Computed values

Task: estimate the rev-vdW-DF2 result for Rh(CH3)(CO)2_ads on rhodium (111).
Answer: shortest adsorbate-surface Rh-Rh bond length 2.49 Å, shortest interfacial C–Rh bond, adsorbate C to surface Rh 2.01 Å, longest Rh-C bond length in the adsorbate 2.04 Å, longest C-H bond length in the adsorbate 1.11 Å, Rh–O bond length in the adsorbate 2.21 Å and longest C-O bond length in the adsorbate 1.24 Å